First-principles data

We ran transition-state theory on optB88-vdW//r2SCAN+rVV10 on (2,4-dimethylpentadienyl)(ethylcyclopentadienyl)ruthenium adsorbed on a-HfO$_2$ with a surface OH coverage of 6.7 per nm² (simulation cell cross-section 1.19 nm²) (remark: not checked against measurements; one patch of a glass that a learned potential made) and found that its Arrhenius E$_{des}$ for intact molecular desorption at 250 °C is 1.37 eV, its log10 of the rate coefficient for molecular desorption in s⁻¹ at 150 °C is 1.7, its log10 of the rate coefficient for molecular desorption in s⁻¹ at 250 °C is 4.8, its log10 of the rate coefficient for molecular desorption in s⁻¹ at 350 °C is 6.9 and its log10 of the rate coefficient for molecular desorption in s⁻¹ at 450 °C is 8.4.
We ran r2SCAN+rVV10//rev-vdW-DF2 on BF$_3$ on the (110) surface of tungsten (remark: the same calculation in rev-vdW-DF2 missed its lab check on binding energies) and found that its adsorption Gibbs free energy ΔG$_{ads}$(T, p) at T = 200 °C and p = 10 Pa, harmonic approximation is 0.25 eV, its adsorption Gibbs free energy ΔG$_{ads}$(T, p) at T = 300 °C and p = 10 Pa, harmonic approximation is 0.50 eV and its adsorption Gibbs free energy ΔG$_{ads}$(T, p) at T = 400 °C and p = 10 Pa, harmonic approximation is 0.73 eV.
When the gas-phase insertion TiCpCl3 + SiCl2 → Ti(SiCl3)CpCl2 is calculated with ωB97X-D3(BJ), the Ti···Cl separation in the product after cleavage of this bond is 3.82 Å, the Mayer bond order (MBO) of the cleaved Ti–Cl bond in the product is 0.04, the length of the new titanium–silicon bond in the reaction product is 2.50 Å, the BO_Mayer(Ti–Si) of the new bond in the product is 0.87, the length of the new silicon–chlorine bond in the reaction product is 2.06 Å and the BO_Mayer(Si–Cl) of the new bond in the product is 1.16.
When C substituting for O (C$_{O}$) in β-Ga$_2$O$_3$ in C2/m (at the O site with 3 Ga neighbors (average distance 1.91 Å), spin moment 0 μB in the +4 charge state and 1 μB in the +3 charge state, with the +4 charge state in a metastable structure) is calculated with r2SCAN (remark: it has rearranged away from the named sites; one charge is never the lowest (negative U); an unsure charge correction; from an extrapolated curve; such values missed their lab check), the energy released on relaxing charge state +3 from the equilibrium geometry of charge state +4 to its own is 1.40 eV and the S (q = +3, from the q = +4 geometry) is 34.
When the initial uptake of bis(ethylcyclopentadienyl)ruthenium after the inhibitor butylphosphonic acid (100 Pa; a full layer wherever it stays) on amorphous WO3 with 4.1 OH per nm² (a model of tungsten's native oxide) versus methylated amorphous SiO2 (a model of SiOCH), with 2.8 Si-CH3 and 1.4 OH per nm² (at 10 Pa precursor) is calculated with transition-state theory on HSE06-D3(BJ)//r2SCAN+rVV10 (no better than guessing on published processes) (remark: r2SCAN+rVV10 missed its lab check on sticking probabilities; first steps on ideal surfaces, not a film's selectivity; one patch of a glass that a learned potential made; the slab may have a lower form; this approach missed its lab check on selectivity; uptake on oxidised W is rough), the log₁₀ of the uptake selectivity ratio, oxidized W over SiOCH, at 150 °C is 7.7, the log₁₀ of the uptake selectivity ratio, oxidized W over SiOCH, at 250 °C is 6.1 and the log₁₀ of the uptake selectivity ratio, oxidized W over SiOCH, at 350 °C is 5.1.
When gaseous Al(NEt2)3⁻ (doublet, anion of: tris(diethylamido)aluminium) is calculated with ωB97X-D3(BJ) (remark: the ion is at best metastable), the Hirshfeld charge on Al is 0.23 e, the Hirshfeld charge on each diethylamido ligand is -0.41 e, the Hirshfeld spin density on Al is 0.64 and the Hirshfeld spin population on each diethylamido ligand is 0.12.
We ran ωB97M-V/SMD//B3LYP-D4 with no outer waters on [CrO$_2$F$_4$]2- in aqueous media (singlet octahedral complex) and found that its q$_{IAO}$(Cr) is 1.57 e, its IAO charge per coordinated F (avg.) is -0.68 e and its average oxo ligand charge (IAO) is -0.42 e.
When C40 VSi2 in P6222 is calculated with rev-vdW-DF2, the energy of a P6422 polymorph relative to this structure is 0.000 eV per atom.
We ran HSE06 on r2SCAN+rVV10 geometries on polar orthorhombic (Pca21) HfO$_2$ with Sr on 3.12% of the cation sites and compensating vacancies on 1.56% of the O sites ((111) layer under equibiaxial strain of 0%, one Hf$_{31}$SrO$_{63}$ special quasi-random cell, domain-wall-free switching through Pbcm with oxygen displaced across the cation layers) and found that its theoretical bandgap (at the transition state) is 5.02 eV.
We ran DD-RSH-CAM on Ti substituting for In (Ti$_{In}$) in InSb (remark: a charge may not be stable; this method missed its lab check) and found that its maximum stable charge state is 0.00 e and its lowest stable charge state q is -1 e.
We ran r2SCAN+rVV10 on the ligand transfer F* + BBr3 → Br* + BFBr2, which hands Br to a top Si atom (originally bonded to 3 O and 1 F) on α-cristobalite SiO$_2$(101) with an F coverage of 4.9 nm⁻² (1.63 nm^2 surface supercell) and found that its bromine-silicon distance in the transition-state geometry, for the bond that forms is 2.48 Å, its boron-fluorine distance in the transition-state geometry, for the bond that forms is 1.50 Å, its interatomic B-Br distance in the activated complex (bond cleaved by the reaction) is 2.14 Å, its interatomic F-Si distance in the activated complex (bond cleaved by the reaction) is 1.90 Å and its lower bound on ν‡, the imaginary frequency at the saddle point is 87 1/cm.
We ran rev-vdW-DF2 on cyclo[C(C(CH$_2$)$_2$)CH(O)CHC(C)CHCH]_ad → cyclo[C(C(CH)(CH$_2$))CH(O)CHC(C)CHCH]_ad + H_ad on the (0001) surface of Ru (remark: this method missed its lab check) and found that its E$_a$ from the adsorbed reactant is 0.94 eV.
We ran scalar-relativistic MP2 on an isolated O⁰–Tl⁰ atom pair (lowest-energy state found, with respect to the isolated atoms) (remark: not checked against measurements) and found that its interatomic potential energy U(r) at r = 0.5 Å is 1016.2 eV, its interatomic potential energy U(r) at r = 0.6 Å is 564.1 eV and its interatomic potential energy U(r) at r = 0.7 Å is 326.7 eV.
We ran ωB97M-V//ωB97X-D3(BJ) on the gas-phase reaction InF(OH)⁻ → In(OH) + F⁻ (remark: not checked against measurements) and found that its energy of dissociation at 0 K is 2.31 eV.
We ran transition-state theory on optB88-vdW//r2SCAN+rVV10 on the reaction OctSH → C8H17S* + H* (by S-H scission, opening one of the surface's Si-N bonds; OctSH = 1-octanethiol) on amorphous Si3N4 with 4.3 NH2 and 4.3 NH per nm² (2.33 nm² cell, gas at 10 Pa) (remark: r2SCAN+rVV10 missed its lab check on sticking probabilities; its edge-sharing tetrahedra may be unusually reactive; one patch of a glass that a learned potential made; the slab has a lower form; with estimated vibrations) and found that its log10 k$_{fwd}$ (k$_{fwd}$ in s⁻¹, adsorbed reactant) at 250 °C is 1.8.
We ran LAK on r2SCAN geometries on an O atom (bonded to 3 In and 1 Zn at 2.02 to 2.19 Å) in a-In-Zn-O (cation ratio In:Zn = 1:1) (non-defective cell, melt-quench realization 3) (remark: such values missed their lab check; a learned potential made the glass) and found that its ¹⁷O QCC (C_Q) is -2.88 MHz.
We ran RPBE//r2SCAN+rVV10 on the etch step *ReBr + *Br → ReBr2(g) (the Re is an adatom, and takes Br from the terrace) on Re(0001) with 1.0×10¹⁴ Br/cm² on its terrace (1.05 nm^2 surface supercell) (remark: not checked against measurements; a higher saddle may lie on the way) and found that its barrier height is 0.92 eV and its energy barrier of the back reaction from the adsorbed products is 0.58 eV.
When an O vacancy (charge +1; the missing O was bonded to 1 In, 1 Ga and 2 Zn; nearest metals Zn at 1.9 Å, Zn at 1.9 Å, Ga at 2.0 Å, In at 2.4 Å and In at 3.3 Å) in amorphous In-Ga-Zn-O (In:Ga:Zn = 2:3:1) is calculated with r2SCAN (remark: not checked against measurements; a learned potential made the glass; the structure isn't a minimum in HSE06; this form is never the stable one in HSE06), the rms EPR linewidth ΔB$_{rms}$ (whole pattern, In, Ga and H hyperfine structure) is 11.5 mT, the second-moment width √M$_2$ of the full In, Ga and H ESR hyperfine envelope omitting the nucleus with the largest share of M$_2$ is 9.5 mT and the spin PR (fraction of the ~170-atom supercell) is 0.052.
We ran HSE06 on r2SCAN+rVV10 geometries on 1L-In$_2$S$_3$ (α-In$_2$Se$_3$ type) (ε$_{xx}$ = ε$_{yy}$ = +1%, geometry optimized from a polar structure, bottom metal CN = 4, top metal CN = 6) (remark: not checked against measurements) and found that its top of the valence band at 0.29 of the distance from Γ to M referred to the vacuum level above is -7.787 eV and its E$_{CBM}$(Γ) − E$_{vac}$ (top side) is -5.754 eV.
We ran r2SCAN+rVV10 on a single Sr adatom on freestanding graphene with a four-atom hole (one C and its three neighbours) passivated by one H per rim atom (6 rim atoms) (landing site, 74 atoms in the sheet supercell) and found that its φ on the metal-atom side is 3.40 eV.
When hydrogen interstitial defect in amorphous In-Ga-Zn oxide of metal composition In:Ga:Zn = 1:3:2 (model 8 (168 atoms/cell)) is calculated with HSE06 (relaxed in HSE06) (remark: a learned potential made the glass; not checked against measurements; the RPA puts such levels lower in energy), the +1/-1 charge-state transition level measured downward from the CBM (each charge at its preferred site, non-hydride configurations excluded at -1) is -0.52 eV and the CTL (+1/-1) depth from the CBM, most stable site at each charge is 0.01 eV.
When the reaction B-O + NH3 → B-NH2 + H-O of one molecule with one B-O bond in borophosphosilicate glass (BPSG) with 3 B and 2 P atoms per 14 Si atoms (Si$_{28}$B$_6$P$_4$O$_{75}$ cell) (at one 1.36 Å bond picked for a low product, with the attacked B bonded to 3 O, and the leaving O to 1 B and 1 Si at an angle of 149° to the bond, in the product) is calculated with r2SCAN+rVV10 (remark: the glass is a bond-switching model; other bonds change too), the distance of the departing oxygen atom from the attacked boron atom is 3.24 Å, the B(attacked)–N(molecule) distance is 1.39 Å, the d(N_molecule–H_transferred) is 3.98 Å and the distance between the leaving O and the transferred H is 0.98 Å.
When a single Cl-for-O substitution in an amorphous oxide with cation composition In:Ga:Zn = 5:1:3 (O site, original bond lengths 1.99 Å (Zn), 2.05 Å (In), 2.09 Å (In)) is calculated with HISS (remark: a learned potential made the glass; not checked against measurements; one site in one model), the O vacancy filling energy relative to ½Cl$_2$ (q = 0 empty, q = +1 filled, E$_F$ at the CBM, negative if exothermic) is -1.81 eV and the O vacancy filling energy relative to ½Cl$_2$ (q = +2 empty, q = +1 filled, E$_F$ at the CBM, negative if exothermic) is -2.65 eV.
We ran r2SCAN+rVV10 on H2 adsorbed on AlN(0001), with NH2 on three in four of the top Al atoms and NH3 on the rest, carrying the product of Mo(CO)6 → Mo(CO)5* + CO (simulation cell cross-section 1.00 nm²) (remark: the polar slab has an unscreened field) and found that its Δμ$_z$ of the cell on adsorption, with z along the outward normal and positive meaning positive end outward is 0.01 e Å, its zero-point energy correction to the adsorption energy is 0.03 eV and its harmonic adsorption entropy at 250 °C and 1 bar is -55 J/(mol K).